Computed values

r2SCAN predicts that cubic BiRhTe (P213) has a conduction-band effective mass of 1.18 m_0.
r²SCAN+rVV10 predicts that orthorhombic gallium oxybromide (GaOBr) (Pca21) has a conduction-band effective mass of 0.38 m_0.
r²SCAN+rVV10 gives orthorhombic tin monoxide (SnO) (Cmce) a conduction-band effective mass of 0.33 m_0.
r2SCAN predicts that 2H-YCuO2 has a conduction-band effective mass of 0.84 m_0.